Simulation summary

Calculations on an In atom (neighbours O at 2.07, 2.07, 2.15, 2.16 and 2.29 Å; nearest metal Ga at 2.91 Å; 2.43 Å from the defect) at an O vacancy (charge +1; the missing O was bonded to 3 In; nearest metals In at 2.1 Å, In at 2.3 Å, In at 2.4 Å, Ga at 3.6 Å and Zn at 3.7 Å) in low-density a-InGaZnO4 model with ρ = 5.53 g·cm⁻³ with LAK on r²SCAN geometries (remark: a learned potential made the glass; this form is never the stable one in HSE06) yield a net s spin on the atom (in its PAW sphere) of 0.004 electrons, a net p spin on the atom (in its PAW sphere) of 0.001 electrons and a net d spin on the atom (in its PAW sphere) of 0.002 electrons.